Calculated properties

When Mg4Al6O13 (I-43m) is calculated with r2SCAN+rVV10, the bulk modulus is 117 GPa.
We ran r²SCAN on Y5Hf3N8 (#166) and found that its bulk modulus is 209 GPa.
When CsTlO2 (#194) is calculated with r²SCAN, the bulk modulus is 80 GPa.
We ran r²SCAN on fcc thorium and found that its bulk modulus is 55 GPa. When Th (Fm-3m) is measured, the bulk modulus is 57.7 GPa (cubic, 298 K).